Simulation summary

AgScTe2(0 0 1) surface (P-42_1m, tetragonal), 13.7 Å film / r²SCAN / valence band maximum below the vacuum level 5.29 eV
Al2O3(1 0 0) surface (Cmc2_1, orthorhombic), 9.7 Å film / r²SCAN / calculated band gap Eg 2.95 eV [observed: bulk Al2O3 (phase not stated): band gap = 8.8 eV (approximate)]
Ti2Hf3Ge3 (P6_3/mcm, hexagonal), Ga substituting for Ge, 1 in 12 / r²SCAN / near-Fermi-level density of states (DOS, window half-width ≈ 0.4 eV) 0.515 states/eV per atom
Ta3B2(1 0 1) surface (P4/mbm, tetragonal), 4.3 Å film / HSE (remark: doubtful: it includes the strain energy of another functional's geometry) / surface energy per unit area 3.92 J/m^2